First-principles data

InGaZnO4 (amorphous), O atom (bonded to 1 In, 1 Ga and 2 Zn; 3.50 Å from the defect) at interstitial H (charge -1; as a hydroxyl; nearest metals Ga at 2.4 Å, Ga at 2.5 Å, Zn at 2.8 Å, Ga at 2.9 Å and Ga at 3.1 Å) by r2SCAN (remark: such values missed their lab check; a learned potential made the glass; metals trap two of the electrons, and in HSE06 such forms are almost never as stable as charge +1) → quadrupole coupling C_Q of ¹⁷O -2.84 MHz, field-gradient asymmetry η 0.78
amorphous SiOₓ with x = 1.75 by r²SCAN on r²SCAN+rVV10 cells (remark: the glass is a bond-switching model) → static dielectric constant 4.16, electronic dielectric constant 2.35
Sn_Si in free-standing monolayer WSi2N4 by rev-vdW-DF2 (remark: not checked against measurements) → formation energy when neutral (from α-Sn and diamond-structure Si) 3.68 eV
a-Si3N4 with an areal density of 4.3 per nm² for NH2 and 4.3 per nm² for NH, inhibitor layer of pivalic acid (bound by tBuCOOH + NH2* → C5H9O2* + NH3), in-plane cell area 1.16 nm² by HSE06-D3(BJ)//r²SCAN+rVV10 (remark: r2SCAN+rVV10 missed its lab check on layers' densities and losses; one patch of a glass that a learned potential made; the slab has a lower form) → saturation coverage (until sites run out or further molecules gain over 0.6 eV less than the first) 2.6 molecules per nm²
CsCl-type RuAl Σ3 (441)/(225)[1-10] asymmetric tilt grain boundary by RPBE (remark: not checked against measurements) → work of separation 3.35 J/m²
reaction cyclo[CCCHCHCCCHCH]* → CHCHCCCHCHCC* on Al/Ir-terminated IrAl(110) by harmonic transition-state theory on RPBE//rev-vdW-DF2 → log10 of the forward rate constant in s⁻¹ (200 °C) -4.9, log10 of the forward rate constant in s⁻¹ (300 °C) -1.6, log10 of the forward rate constant in s⁻¹ (400 °C) 0.7, log10 of the backward rate constant in s⁻¹ (300 °C) -2.8
gas-phase dissociative electron attachment e⁻ + FeCp(SiH3)(CO)2 → FeCp(CO)2⁻ + SiH3 by ωB97M-V//ωB97X-D3(BJ) (remark: not checked against measurements) → thermochemical threshold energy at 0 K 1.47 eV
orthorhombic (Pca2_1) Hf0.5Zr0.5O2(001) ferroelectric capacitor with Ti-terminated TiN(111) electrodes at zero bias, 8 cation planes thick, ordered alloy, rock-salt TiN strained to fit the film, abrupt single-domain model, polarization counted from cubic fluorite, polarized from bottom to top, with one O vacancy in the outermost layer at the bottom interface, one per 79 Å², neutral cell by r²SCAN+rVV10 (remark: not checked against measurements; the film became distorted at an interface) → vacancy formation energy (relative to O2 at 0 K, uncorrected) 6.00 eV, number of electrons that the defect gives the bottom electrode's own atoms (Bader) 0.77, number of electrons that the defect gives the top electrode's own atoms (Bader) 0.00